Simulation summary

VFe₃ (Fm3̄m) / r2SCAN / interband ε2 (3 eV): 24 / interband ε2 (5 eV): 6.9